Computed values

CsKGeCl6 [#216] by DFT (PBEsol) => polycrystalline shear modulus in the Voigt-Reuss-Hill approximation 6.63 GPa, Young's modulus (Voigt–Reuss–Hill average) 16.91 GPa, Γ-point frequency of the computational cell's topmost phonon branch 299.1 cm⁻¹, energy of mixing ΔE_mix (reference states: K2GeCl6 and Cs2GeCl6, both in space group I4/m) 6.322 meV/atom, Poisson's ratio from the Hill-averaged bulk and shear moduli 0.276, polycrystalline longitudinal sound velocity 2.651 km s⁻¹
BiSbS3 [#31] by rVV10 => lowest zone-center optical phonon frequency (negative if imaginary) 15.83 cm⁻¹